Calculated properties

Q: What does r2SCAN+D4 give for SrCu₂O₃(100) surface (Pmmn) (4.0-Å-thick slab) (remark: doubtful: the gap is so narrow that the bands may be crossed or inverted)?
A: The theoretical direct band gap is 0.225 eV.